## amorphous HfO₂ surface with an F coverage of 6.7 nm⁻², reaction Hf(CH3)3* + F* + CH4(g) → Hf(CH3)4* + HF(g) at a top Hf atom (originally bonded to 5 F and 1 O), 1.19 nm² cell
r²SCAN+rVV10 results
remark: not checked against measurements; a state may be metastable; one patch of a glass that a learned potential made; the surface is metastable, as it has a lower form
ligand-uptake reaction energy: 3.36 eV

## F_O in amorphous Ga-Zn oxide (Ga:Zn = 2:1), at an O site originally bonded to Ga at 1.85 Å, Ga at 1.92 Å, Zn at 2.20 Å, Zn at 2.24 Å, Fermi level at the conduction band minimum, against ½F2 and ½O2
HSE06 (relaxed in HSE06) results
remark: a learned potential made the glass; not checked against measurements; one site in one model; may include the glass's own relaxation
E_form, charge state +1: -0.11 eV

## NiAl (Pm3̄m, no. 221), unsupported (100) film with a thickness of 0.43 nm, made, 3 atomic layers, both faces Al-terminated, 300 K, current along [010], by projection on atomic spheres
r2SCAN meta-GGA results
G_layer/G_total (ballistic, layer 1 from the top, Al): 14.7 %
G_layer/G_total (ballistic, layer 2 from the top, Ni): 70.5 %

## the gas-phase dissociative ionization e⁻ + ZrCpMe2 → ZrMe2 + Cp⁺ + 2 e⁻
ωB97M-V//ωB97X-D3(BJ) results
remark: not checked against measurements; a ground state's spin is unsure
thermochemical onset at 0 K: 12.94 eV